Q: What does r2SCAN+rVV10 give for a 6-atom Mn cluster on W(110) (lowest heaped or upright form)?
A: The shortest Mn-Mn distance within the cluster is 2.50 Å, the shortest distance to a surface W atom is 2.58 Å, the net Bader charge on the cluster is 1.02 e, the net Hirshfeld spin moment on the cluster is 1.4 μB and the adhesion energy against the free cluster frozen in this shape (positive if bound) is 14.38 eV.

Task: estimate the r2SCAN+rVV10 result for 5-atom Mn nucleus on a Cu(111) substrate (most stable 3D or vertical isomer).
Answer: shortest Mn-Mn distance within the cluster 2.63 Å, shortest distance to a surface Cu atom 2.46 Å, net Bader charge on the cluster 1.57 e, net Hirshfeld spin moment on the cluster 4.7 μB and adhesion energy against the free cluster frozen in this shape (positive if bound) 8.41 eV

Task: estimate the r2SCAN+rVV10 result for a 6-atom Mn cluster on the bare TiN(100) surface (lowest in energy among the flat-lying isomers).
Answer: shortest Mn-Mn distance within the cluster 2.73 Å, shortest distance to a surface N atom 2.05 Å, net Bader charge on the cluster 0.91 e, net Hirshfeld spin moment on the cluster 0.1 μB and adhesion energy against the free cluster frozen in this shape (positive if bound) 10.07 eV

Q: What does r2SCAN+rVV10 give for Mn3 cluster adsorbed on monolayer WS2 (lowest in energy among the flat-lying isomers)?
A: The shortest Mn-Mn distance within the cluster is 2.81 Å, the shortest distance to a surface S atom is 2.48 Å, the net Bader charge on the cluster is 1.42 e, the net Hirshfeld spin moment on the cluster is 14.1 μB and the adhesion energy against the free cluster frozen in this shape (positive if bound) is 2.22 eV.

Q: What does DFT (PBEsol) give for Mn_3 on clean distorted-cubic TaN(100) (lowest in energy among the flat-lying isomers) (remark: a soft, vacancy-free slab, unlike the real crystal)?
A: The shortest Mn-Mn distance within the cluster is 2.72 Å, the shortest distance to a surface N atom is 1.89 Å, the net Bader charge on the cluster is 0.58 e, the net Hirshfeld spin moment on the cluster is 11.5 μB and the adhesion energy against the free cluster frozen in this shape (positive if bound) is 7.38 eV.

Q: What does r2SCAN+rVV10 give for a 4-atom cluster of manganese on an α-cristobalite SiO2(101) slab terminated with 4.9 single silanols nm⁻² (lowest in energy among the flat-lying isomers) (remark: its magnetic state differs between methods)?
A: The shortest Mn-Mn distance within the cluster is 2.60 Å, the shortest distance to a surface O atom is 2.28 Å, the net Bader charge on the cluster is 0.24 e, the net Hirshfeld spin moment on the cluster is 19.7 μB and the adhesion energy against the free cluster frozen in this shape (positive if bound) is 1.00 eV.

Task: estimate the r2SCAN+rVV10 result for a 4-atom Mn cluster on bare monoclinic HfO2(-111) (lowest flat-lying form).
Answer: shortest Mn-Mn distance within the cluster 2.58 Å, shortest distance to a surface O atom 2.07 Å, net Bader charge on the cluster 1.07 e, net Hirshfeld spin moment on the cluster 8.3 μB and adhesion energy against the free cluster frozen in this shape (positive if bound) 5.24 eV

Q: What does r2SCAN+rVV10 give for 6-atom Mn nucleus on a Ru(0001) substrate (lowest in energy among the flat-lying isomers) (remark: the program warned about an electronic state)?
A: The shortest Mn-Mn distance within the cluster is 2.79 Å, the shortest distance to a surface Ru atom is 2.50 Å, the net Bader charge on the cluster is 2.41 e, the net Hirshfeld spin moment on the cluster is 8.7 μB and the adhesion energy against the free cluster frozen in this shape (positive if bound) is 16.61 eV.

Q: What does r2SCAN+rVV10 give for Mn5 cluster adsorbed on monolayer WSe2 (lowest in energy among the flat-lying isomers) (remark: the program warned about an electronic state; its magnetic state differs between methods)?
A: The shortest Mn-Mn distance within the cluster is 2.59 Å, the shortest distance to a surface Se atom is 2.58 Å, the net Bader charge on the cluster is 1.46 e, the net Hirshfeld spin moment on the cluster is 4.6 μB and the adhesion energy against the free cluster frozen in this shape (positive if bound) is 2.56 eV.

Task: estimate the r2SCAN+rVV10 result for Mn2 cluster adsorbed on monolayer MoS2 (lowest in energy among the flat-lying isomers).
Answer: shortest Mn-Mn distance within the cluster 2.82 Å, shortest distance to a surface S atom 2.24 Å, net Bader charge on the cluster 1.49 e, net Hirshfeld spin moment on the cluster 8.6 μB and adhesion energy against the free cluster frozen in this shape (positive if bound) 2.29 eV

Q: What does r2SCAN+rVV10 give for a 6-atom Mn cluster on a single sheet of h-BN (most stable 3D or vertical isomer)?
A: The shortest Mn-Mn distance within the cluster is 2.51 Å, the shortest distance to a surface N atom is 2.19 Å, the net Bader charge on the cluster is 0.64 e, the net Hirshfeld spin moment on the cluster is 2.3 μB and the adhesion energy against the free cluster frozen in this shape (positive if bound) is 1.61 eV.

Task: estimate the r2SCAN+rVV10 result for a 2-atom Mn cluster on the bare AlN(10-10) surface (lowest in energy among the flat-lying isomers) (remark: the program warned about an electronic state).
Answer: shortest Mn-Mn distance within the cluster 3.11 Å, shortest distance to a surface N atom 2.14 Å, net Bader charge on the cluster 1.27 e, net Hirshfeld spin moment on the cluster 8.8 μB and adhesion energy against the free cluster frozen in this shape (positive if bound) 4.77 eV